Simulation summary

[r2SCAN] orthorhombic GaAl5Sb6 (Pmm2), neutral gallium-on-antimony antisite defect (GaSb) (site 1 of 4), 48-site supercell (remark: doubtful): total spin magnetic moment of the cell = 0.250 μ_B, largest on-site spin moment = 0.043 μ_B